According to PBEsol, the (110) surface of Y5Zn (P4/mmm) (7.5 Å film) has a vacuum work function of 3.1 eV.
At the BEEF-vdW level, a (10-10) film of YRhZn (about 12 Å thick (on the ordered crystal's own axes), with Ir for the outermost Rh) shows a vacuum work function of 3.3 eV.
At the PBEsol level, trigonal ZrNbCAs(11-20) surface (P-3m1) (5.0 Å film) shows a vacuum work function of 4.0 eV.
At the HSE06 level, tetragonal MoPd₇(100) surface (I4/mmm) (3.9 Å film) (remark: doubtful) shows a vacuum work function of 4.9 eV.
At the r2SCAN+D3(BJ) level, tetragonal Y₄Ga₂O(100) surface (I4/mmm) (11.2 Å film) shows a vacuum work function of 3.0 eV.
At the PBEsol level, trigonal TaTi₂O₆(11-20) surface (P-31m) (5.0 Å film) shows a vacuum work function of 4.3 eV.
According to LDA, the (100) surface of Hf2PtSi2 (P4/mbm) (12.6 Å film) has a vacuum work function of 3.7 eV.
At the BEEF-vdW level, a film, in (10-10) orientation, of ScZr₂N₃ (about 11 Å thick ({211} on the underlying cubic axes), with P for the outermost N) shows a vacuum work function of 4.4 eV.